Calculated properties

HSE run on SrNiF6 [R-3m, No. 166] finished: calculated band gap = 3.93 eV
HSE run on Tl3BiSc2S6 [C2/m, No. 12] finished: calculated band gap = 1.25 eV
r²SCAN+rVV10 run on K4NiAs2 [R-3m] finished: calculated band gap = 0.78 eV
HSE run on K3NpO4(OH)2·2H2O [P21/c, No. 14] finished: calculated band gap = 3.71 eV
HSE run on Pb3S2Cl2 [C2/m, No. 12] finished: calculated band gap = 2.28 eV
HSE run on K3AlP2 [P-1, No. 2] finished: calculated band gap = 1.41 eV
HSE run on RbEu(NH2)3 [C2/c, No. 15] finished: calculated band gap = 0.55 eV
HSE run on Hf13S24 [P-1] finished: calculated band gap = 0.00 eV